[r²SCAN+rVV10] kesterite-type Cu2MgSe4Sn, Bi-for-Sn substitution, 1 in 4: calculated energy gap between occupied and unoccupied states = 0.000 eV
[DFT (LDA)] tetragonal magnesium germanium arsenide (I-42d, no. 122), Co-for-Mg substitution, 1 in 8: calculated energy gap between occupied and unoccupied states = 0.000 eV
[DFT-PBEsol] monoclinic Ag2SnTe3 (Cc, no. 9), Se-for-Te substitution (site 3 of 3), 1 in 18: calculated energy gap between occupied and unoccupied states = 0.039 eV
[SCAN] pyrite-type lead dioxide, Se-for-Pb substitution, 1 in 8: calculated energy gap between occupied and unoccupied states = 0.000 eV
[hybrid DFT (HSE06)] kesterite-type Cu2GeTe4Zn, P-for-Cu substitution (site 2 of 2), 25% P: calculated energy gap between occupied and unoccupied states = 0.000 eV
[hybrid DFT (HSE06)] perovskite calcium titanate (Pnma, no. 62), vanadium-for-Ti substitution, 1 in 8: calculated energy gap between occupied and unoccupied states = 2.538 eV, cell spin magnetic moment = 1 μ_B, max. atomic spin moment ms = 0.830 μ_B
[rVV10] rhombohedral In2S3Sb2Te3 (R3m, no. 160): calculated energy gap between occupied and unoccupied states = 0.131 eV
[hybrid DFT (HSE06)] Ta2VO6 (C2/m), neutral V vacancy, 36-atom cell: calculated energy gap between occupied and unoccupied states = 1.934 eV, max. atomic spin moment ms = 2.427 μ_B
[OFR2] CdPo (F-43m), Ag substituting for Cd, 1 in 16: calculated energy gap between occupied and unoccupied states = 0.000 eV
[DD-RSH-CAM] monoclinic Mg5O8Zn3 (Pm, no. 6), neutral O-site vacancy (site 5 of 8), 32-atom cell: calculated energy gap between occupied and unoccupied states = 2.604 eV
[DFT (LDA)] Cs2SnHgBr6 (Fm-3m): calculated energy gap between occupied and unoccupied states = 0.000 eV
[rev-vdW-DF2] triclinic As5GaIn7P3 (P1, no. 1), neutral P-site vacancy (site 1 of 3), 32-atom cell: calculated energy gap between occupied and unoccupied states = 0.000 eV
[PBEsol+D3] Ga4As3Bi (Amm2), Ge substituting for As (site 1 of 2), 4.17% Ge: calculated energy gap between occupied and unoccupied states = 0.000 eV
[DFT-PBEsol] chalcopyrite cadmium germanium arsenide (I-42d, no. 122), Nb-for-Cd substitution, 1 in 10: calculated energy gap between occupied and unoccupied states = 0.000 eV
[optB88-vdW] AuAgTe4 (P2/c), neutral Ag-on-Au antisite, 24-atom cell: calculated energy gap between occupied and unoccupied states = 0.000 eV
[DSH] CrAl (Fd-3m), Fe substituting for Cr, 1 in 16 (remark: doubtful: the moment doesn't fit the electron count, so bands are partly filled on this k-mesh): calculated energy gap between occupied and unoccupied states = 0.000 eV, cell spin magnetic moment = 5.752 μ_B, max. atomic spin moment ms = 3.893 μ_B